Formula	Functional	Remark	Formation energy (against Al(s), HF(g) and H2(g)) [eV]
AlF$_{2}$ on Al/Ir-terminated IrAl(110)	rev-vdW-DF2	this method missed its lab check	-4.60